compound	space group	case	functional	remark	result
wurtzite Al0.75Sc0.25N with Zn on 2.08% of the cation sites and Hf on 2.08% of the cation sites	-	stress-free, one quasi-random Al34Sc12HfZnN48 cell	HSE06	-	static permittivity perpendicular to c (at fixed strain) 9.08; static permittivity along c (at fixed strain) 12.13
monoclinic HfO2	P21/c	C on O's site next to interstitial F, charge 0, spin 1/2, on the O site with 3 Hf at a mean 2.08 Å, about C1 symmetry, nucleus: O with 1 C at 1.44 Å and 3 Hf at 2.11 to 2.21 Å, 1.44 Å from the atom with the most spin	r2SCAN on HSE06 geometries	a lower, rearranged state exists	quadrupole coupling eQVzz/h of ¹⁷O -6.46 MHz; net spin on the atom (in its Voronoi cell) 0.106 electrons
an isolated pair of neutral C and Ti atoms	-	lowest electronic state found, spin-unrestricted	scalar-relativistic r2SCAN	-	expectation value of S² (1.4 Å apart) 0.20
non-crystalline SiO₂ with 4.1 surface OH groups per square nanometer	-	tetrakis(dimethylamido)hafnium adsorbed on a full inhibitor layer of 1,3-dimethylimidazol-2-ylidene (bound by IMe + H* → C5H9N2*; 0.7 per nm²), at a gas pressure of 10 Pa, in a 1.45 nm² simulation cell	transition-state theory on rev-vdW-DF2//r2SCAN+rVV10	not checked against measurements; one patch of a glass that a learned potential made; the slab has a lower form; with estimated vibrations	log10 of the equilibrium fractional coverage by the intact molecule, ignoring reactions (250 °C) -8.4
initially clean W(110) after adsorption of 1.2 Cl atoms per nm²	-	removal of one surface atom as W(g), 0.85 nm² surface cell	rev-vdW-DF2//r2SCAN+rVV10	not checked against measurements; an upper bound	removal energy (at the easiest site found, with any ligands taken from the surface) 10.17 eV
adsorbate-free Rh(111)	-	C atom (in CO; bonded to O, and to 3 Rh of the surface; one of 2 alike) of reacted Mo(CO)6 (split into C4MoO4 (on Rh) and 2 × CO (on Rh)), surface coverage 1.01 nm⁻²	PBEsol ΔSCF on r2SCAN+rVV10 geometries	not checked against measurements; other products may be lower	core-level C 1s binding-energy shift (relative to C bonded to O and Mo in gaseous hexacarbonylmolybdenum, after adding the adsorbate-free surface's work function) -2.72 eV
bulk InAs (F-43m) in which Y substitutes for 6.25% of the In (N_Y = 1.1×10²¹ cm⁻³)	-	neutral dopants in a periodic supercell, lattice constants fixed at the undoped r2SCAN+rVV10 values, without SOC	LAK on r2SCAN geometries	not checked against measurements	number of free carriers per dopant in the host's bands 0.00
tin cluster (n = 5) on a bare TaN(100) substrate in the distorted cubic phase	-	most favorable stacked or standing-up configuration	PBEsol	a soft, vacancy-free slab, unlike the real crystal	shortest Sn-Sn distance within the cluster 2.86 Å; shortest distance to a surface N atom 2.35 Å; net Bader charge on the cluster -0.40 e; net Hirshfeld spin moment on the cluster 0.0 μB; adhesion energy against the free cluster frozen in this shape (positive if bound) 5.74 eV
gas-phase dissociative ionization e⁻ + Rh(thd)(CO) → Rh(CO) + thd⁺ (rearranged) + 2 e⁻	-	thd: 2,2,6,6-tetramethyl-3,5-heptanedionato	PBE0-D3(BJ)//ωB97X-D3(BJ)	not checked against measurements	thermochemical threshold energy at 0 K 9.62 eV
a-InGaZnO (In:Ga:Zn = 5:1:6)	-	In atom (bonded to 6 O; to 5 O without the defect; 3.89 Å from the defect) at interstitial H (charge +1; as a hydroxyl; nearest metals Zn at 2.5 Å, In at 2.6 Å, In at 2.7 Å, In at 3.1 Å and Ga at 3.2 Å)	LAK on r2SCAN geometries	such values missed their lab check, which had only other elements; a learned potential made the glass	quadrupole coupling C_Q of ¹¹⁵In 257 MHz
layered hexagonal (held flat) Al0.75Sc0.25N with Y on 16.7% of the cation sites	-	clamped to the wurtzite phase's (0001) plane at +2% biaxial strain, one quasi-random Al28Sc12Y8N48 cell	r2SCAN	not checked against measurements	lattice constant a 3.421 Å; lattice constant c 4.571 Å
amorphous In-Zn oxide (In:Zn = 1:5)	-	O atom (neighbours Zn at 1.98 Å (which has 4 O), Zn at 2.03 Å (4 O), In at 2.11 Å (3 O), In at 2.34 Å (5 O); 3.35 Å from the defect) at an O vacancy holding one H (charge 0; as H on metal; the missing O was bonded to 1 In and 2 Zn; nearest metals In at 1.7 Å, Zn at 2.2 Å, Zn at 2.5 Å, Zn at 2.6 Å and Zn at 3.1 Å)	r2SCAN	not checked against measurements; a learned potential made the glass; this form is never the stable one in HSE06	isotropic ¹⁷O hyperfine coupling -20.6 MHz; principal ¹⁷O hyperfine value (smallest in size) -10.2 MHz; principal ¹⁷O hyperfine value (middle in size) -10.6 MHz; principal ¹⁷O hyperfine value (largest in size) -41.0 MHz
a-InGaZnO (In:Ga:Zn = 2:1:3)	-	In atom (bonded to 6 O; 3.09 Å from the defect) at interstitial H (charge -1; as H on metal; nearest metals Zn at 1.6 Å, Zn at 1.9 Å, Zn at 2.1 Å, Zn at 2.3 Å and Zn at 3.0 Å)	HSE06 on r2SCAN geometries	such values missed their lab check, which had only other elements; a learned potential made the glass; usually not the lowest form at this charge	quadrupole coupling C_Q of ¹¹⁵In -150 MHz
the gas-phase reaction Hf(OiPr)4 + H2S → Hf(OiPr)3(SH) + iPrOH	-	-	transition-state theory on ωB97M(2)//PBE0-D3(BJ)	not checked against measurements; the saddle lies below the separated products; the barrier from the reactants' complex may be much higher	log10 of the rate per molecule in s⁻¹ under 100 Pa of the co-reactant (200 °C) -0.3; log10 of the rate per molecule in s⁻¹ under 100 Pa of the co-reactant (300 °C) -0.1; log10 of the rate per molecule in s⁻¹ under 100 Pa of the co-reactant (400 °C) 0.1
β-Si₃N₄(0001) bearing 6.0 NH₂ groups and 6.0 NH groups per nm²	-	reaction N-H* + Ti(NMe2)4 → N-Ti(NMe2)3* + HNMe2 (first ligand exchange), 1.50 nm² surface cell	r2SCAN+rVV10	not checked against measurements	adsorption energy before reaction (negative if bound) -0.87 eV; reaction energy (from the separated reactants to the separated products) -0.29 eV; reaction energy (from the separated reactants to the separated products, at the best site found) -0.36 eV; reaction energy (from the separated reactants to the adsorbed products, before desorption) -0.13 eV
Li/Ti co-substituted wurtzite AlN with cation-site fractions of 8.33% Li and 16.7% Ti	-	fully relaxed, single Al₃₆Ti₈Li₄N₄₈ SQS, single domain	r2SCAN	not checked against measurements	piezoelectric constant e33 1.89 C/m²; piezoelectric constant e31 -0.50 C/m²; piezoelectric constant e15 -0.20 C/m²; piezoelectric constant e31,f of a clamped film -1.31 C/m²
the gas-phase dissociative ionization e⁻ + SeH(CF3) → Se(CF3)⁺ + H + 2 e⁻	-	-	PBE0-D3(BJ)//ωB97X-D3(BJ)	not checked against measurements	thermochemical threshold energy at 0 K 13.10 eV
gas-phase reaction Zn(vinyl)Cl → ZnHCl + C2H2	-	-	transition-state theory on r2SCAN-D4//PBE0-D3(BJ)	not checked against measurements	log10 of the high-pressure rate constant in s⁻¹ (200 °C) -13.9; log10 of the high-pressure rate constant in s⁻¹ (300 °C) -9.1; log10 of the high-pressure rate constant in s⁻¹ (400 °C) -5.7
the aqueous cleavage of the Si-O bond of Si(OSiH3)(OH)2-OSiH3 (a cluster model of SiO2) by H2O2 (keeping its O-O bond)	-	3 further explicit waters, etchant at 1 mol/L, associative path	ωB97M-V/SMD//B3LYP-D4	this method missed its lab check; the change with temperature is unreliable	Gibbs energy barrier at 80 °C (largest rise from the reactants or any minimum reached first) 94.4 kJ/mol; log10 of the Eyring rate per bond in s⁻¹ (80 °C, 1 mol/L of etchant) -1.1
amorphous HfO2 on amorphous InGa3Zn2O8	-	In atom (bonded to 6 O at 2.08 to 2.46 Å; 3.5 Å into the amorphous InGa3Zn2O8 from the interface) in a stack	PBEsol ΔSCF on HSE06 geometries	atoms' shifts narrowly missed their lab check; one small model of the interface	core-level In 3d binding-energy shift (relative to the mean line inside the amorphous InGa3Zn2O8) -0.12 eV; initial-state part of the In 3d shift (relative to the mean line inside the amorphous InGa3Zn2O8) -0.13 eV; final-state (screening) part of the In 3d shift (relative to the mean line inside the amorphous InGa3Zn2O8) 0.01 eV
amorphous InGaZnO₄ quenched at 3 K/ps	-	Zn atom (bonded to 4 O at 1.90 to 2.00 Å), quenched sample no. 3, free of defects	HSE06 on r2SCAN geometries	such values missed their lab check; a learned potential made the glass	quadrupole coupling C_Q of ⁶⁷Zn -19.0 MHz
monoclinic (P21/c) HfO₂ with La on 6.25% of cation sites and F on 3.12% of anion sites	-	no applied stress, one SQS realization with cell contents Hf₃₀La₂O₆₂F₂	r2SCAN+rVV10	-	mean Bader charge of La 2.16 e; mean Bader charge of Hf 2.72 e; mean Bader charge of O -1.36 e; mean Bader charge of F -0.80 e
slab model of the monoclinic Hf₀.₅Zr₀.₅O₂ (011) surface (P21/c, free-standing, 3 cation layers)	-	Hf and Zr alternating from plane to plane, clean and uncapped	HSE06 on r2SCAN+rVV10 geometries	not checked against measurements; the k-mesh can miss a band edge	electron affinity (from the bulk band edge, face with the higher vacuum level) 2.56 eV; electron affinity (from the bulk band edge, face with the lower vacuum level) 1.76 eV
H-passivated Si(100)-(2×1), each dimer atom bonded to one H	-	reaction Si-H* + SiH2I2 → Si-SiH2I* + HI (ligand exchange on a hydrogen-ended surface), 1.18 nm² surface cell	ωB97M-V//r2SCAN+rVV10	not checked against measurements	adsorption energy before reaction (negative if bound) -0.50 eV; reaction energy (from the separated reactants to the separated products) 0.37 eV; reaction energy (from the separated reactants to the adsorbed products, before desorption) 0.16 eV; desorption energy of the gaseous product 0.20 eV
Pt₂Al₃	P3̄m1, No. 164	Pt excess of 0.2 at.%	RPBE + transition-state theory with r2SCAN vibrations	the same calculation in r2SCAN missed its lab check on diffusion in compounds; a lower path may exist	Arrhenius activation energy at 300 °C of the net-transport (not tracer) diffusivity of Pt (along c) 1.70 eV; log10 of the net-transport (not tracer) diffusivity of Pt in cm²/s at 100 °C (along c) -30.2; log10 of the net-transport (not tracer) diffusivity of Pt in cm²/s at 300 °C (along c) -22.2; log10 of the net-transport (not tracer) diffusivity of Pt in cm²/s at 400 °C (along c) -20.0
gaseous RhH(PF3)2	-	name: hydridobis(trifluorophosphine)rhodium	B2GP-PLYP-D3(BJ)//ωB97X-D3(BJ)	not checked against measurements	vertical ionization energy 9.13 eV; adiabatic ionization energy 8.19 eV; vertical electron affinity 1.27 eV; adiabatic electron affinity 1.83 eV; anion vertical detachment energy 2.49 eV
gas-phase reaction e + V(O)H → VO + H⁺ + 2e	-	-	B2GP-PLYP-D3(BJ)//ωB97X-D3(BJ)	not checked against measurements	thermochemical threshold energy at 0 K 15.97 eV
wurtzite GaN with Lu on 16.7% of the cation sites	-	(0001) film at -2% biaxial strain, one quasi-random Ga40Lu8N48 cell	PBEsol	not checked against measurements	electromechanical coupling kt² 1.7 %
extra Ge atom in FSG dielectric (SiOF) (7% F)	-	EF = Eg/2 above the VBM	PBEsol on r2SCAN geometries	not checked against measurements; the glass is a bond-switching model; no lower charge was tried	most stable charge state 0.00 e
gas-phase dissociative electron attachment e⁻ + HfCl3(dmp) → HfCl3⁻ + dmp	-	dmp: 3-dimethylaminopropyl	PBE0-D3(BJ)//ωB97X-D3(BJ)	not checked against measurements	thermochemical threshold energy at 0 K 2.82 eV
Σ17 (223)[1-10] symmetric tilt grain boundary in rock-salt TiN	-	-	PBEsol + Landauer transport	the same calculation in r2SCAN missed its lab check on pure metals' clean boundaries	specific resistance 1.08 fΩ m²; mean electron reflection probability 58.5 %; Landauer conductance per area 0.5437 ×10¹⁵ S/m²
gas-phase reaction HfCp(OiPr)3 → HfCp(OH)(OiPr)2 + propene	-	-	transition-state theory on ωB97M-V//PBE0-D3(BJ)	not checked against measurements	log10 of the high-pressure rate constant in s⁻¹ (200 °C) -15.6; log10 of the high-pressure rate constant in s⁻¹ (300 °C) -10.4; log10 of the high-pressure rate constant in s⁻¹ (400 °C) -6.8